First-principles data

Compound & Case & Theory & Remark & Result \\
\hline
bare RuAl(110) & surface Ru atom (bonded to 6 Al and 4 Ru, and to O of the adsorbate; level with the adsorbate-free surface's top heavy atom; one of 2 alike) beside adsorbed atomic O, coverage 1.00 per nm² & PBEsol ΔSCF on r²SCAN+rVV10 geometries & its lab check passed, but had no case like this; its calibration, in a metal, may not carry over & Fermi-referenced Ru 3d5/2 XPS binding energy calibrated to a single measured peak 279.03 eV \\
clean Ru(0001) & surface Ru atom (bonded to H and 9 Ru, and to 2 C of the adsorbate; 0.1 Å above the adsorbate-free surface's top heavy atom) beside intact adsorbed acetylacetone (enol), coverage 0.99 per nm² & PBEsol ΔSCF on r²SCAN+rVV10 geometries & its lab check passed, but had no case like this & Fermi-referenced Ru 3d5/2 XPS binding energy calibrated to a single measured peak 279.74 eV; Ru 3d5/2 binding energy shift relative to the substrate peak -0.25 eV \\
bare, unpassivated (110) NiAl & Ru atom (in a molecule with no bond to the surface; bonded to 10 C) of intact adsorbed Ru(EtCp)2, coverage 1.08 per nm² & PBEsol ΔSCF on r²SCAN+rVV10 geometries & its lab check passed, but had no case like this; its calibration, in a metal, may not carry over; the hole is probably overscreened in this small cell; a charge-transfer final state, so the main line may lie higher; less sure for a transition metal in a compound & Fermi-referenced Ru 3d5/2 XPS binding energy calibrated to a single measured peak 280.08 eV \\